Computed values

[CHGNet 0.3.0 (machine-learned potential)] Sc2AlIn3N6 (P1), +0.75% biaxial strain in the (010) plane: energy relative to the unstrained cell = 0.691 meV/atom, mean in-plane stress, positive in tension = 0.984 GPa